DFT results

When Ge on Si's site next to interstitial Si in diamond cubic Si (Fd-3m) (net spin 1 μB at charge +1 and 0 μB at charge 0, in a metastable form at charge +1) is calculated with DD-r2SCAN (remark: it has rearranged away from the named sites; one charge is never the lowest (negative U); one vibration describes it poorly; from an extrapolated curve; such barriers missed their lab check, and real ones can be far lower), the classical capture barrier from the configuration-coordinate curves (electron capture at charge +1) is 0.46 eV and the classical capture barrier from the configuration-coordinate curves (hole capture at charge 0) is 0.01 eV. When the gas-phase protolysis TiCpCl3 + HCl → TiCl4 + CpH is calculated with ωB97M-V//ωB97X-D3(BJ) (remark: this method missed its lab check on transition metals' reaction enthalpies), the reaction enthalpy at 298 K is 34.5 kJ/mol, the Gibbs energy of reaction at 100 °C and 1 bar is 30.2 kJ/mol, the Gibbs energy of reaction at 200 °C and 1 bar is 29.1 kJ/mol, the Gibbs energy of reaction at 300 °C and 1 bar is 28.2 kJ/mol and the Gibbs energy of reaction at 400 °C and 1 bar is 27.4 kJ/mol. When AlN:Se (P63mc, [Se] = 3.0×10²¹ cm⁻³, 6.25% of N sites) (periodic dopants in charge state q = 0, undoped lattice parameters from r2SCAN, w/o SOC) is calculated with LAK on r2SCAN geometries (remark: not checked against measurements; the structure may be peculiar to so small a cell), the magnetic moment per dopant is 1 μB, the magnetic moment on Se is 0.00 μB and the magnetic moment on Se's neighbors is 0.23 μB. When a Zn atom (with a share of the trapped electrons; neighbours O at 2.05, 2.08 and 2.13 Å; nearest metal Ga at 2.60 Å; 1.84 Å from the defect) at an O vacancy (charge 0; the missing O was bonded to 2 Ga and 1 Zn; nearest metals Ga at 1.3 Å, Zn at 1.8 Å, Ga at 2.4 Å, Ga at 2.9 Å and Zn at 3.5 Å) in amorphous GaZnO_x (Ga/Zn = 5/1) is calculated with HSE06 on r2SCAN geometries (remark: such values missed their lab check; a learned potential made the glass), the quadrupole coupling C_Q of ⁶⁷Zn is 18.0 MHz and the field-gradient asymmetry η is 0.46. When an O atom (bonded to 2 In and 1 Ga; 3.68 Å from the defect) at an O vacancy (charge 0; the missing O was bonded to 3 Ga; nearest metals Ga at 1.4 Å, Ga at 1.7 Å, Ga at 2.0 Å, Ga at 3.3 Å and Ga at 3.7 Å) in amorphous In-Ga-Zn oxide (In:Ga:Zn = 1:4:1) is calculated with r2SCAN (remark: such values missed their lab check; a learned potential made the glass; includes a lasting rearrangement of the glass; the sign means little, as η is near 1), the quadrupole coupling C_Q of ¹⁷O is 3.23 MHz and the field-gradient asymmetry η is 1. When a surface Ru atom (bonded to 9 Ru, and to F of the adsorbate; 1.2 Å below the adsorbate-free surface's top heavy atom) beside intact adsorbed CH2F2 on Ru(0001)-p(2×2)-O (θ = 1/4, hcp sites) (surface concentration Γ = 0.99 nm⁻²) is calculated with PBEsol ΔSCF on r2SCAN+rVV10 geometries (remark: its lab check passed, but had no case like this), the core-level Ru 3d5/2 binding energy (from the Fermi level, calibrated to one measured line) is 279.64 eV and the core-level Ru 3d5/2 binding-energy shift (relative to the substrate's own line) is -0.35 eV. When SiHCl2/Si-terminated Mo3Si(110) with an F precoverage of 14.8 nm⁻² (1.35 nm² surface supercell) is calculated with rev-vdW-DF2 (remark: the surface itself rearranges; the layer rearranges into a higher form than its reference, and a lower one may exist; the layer has a lower arrangement that the search missed; may include a further rebuilding of the surface), the net Bader charge on the adsorbate is 0.00 e, the work function change on adsorption is -0.43 eV and the highest harmonic wavenumber of the adsorbate is 2208 cm-1. When C on O's site next to La on Hf's site in HfZrO4 (Pc) (polar orthorhombic phase, Hf and Zr in alternate (001) planes, charge -1, at a 4-fold site of O, C1 symmetry) is calculated with PBEsol at r2SCAN's lattice, the bond length C-O (at the defect) is 1.528 Å.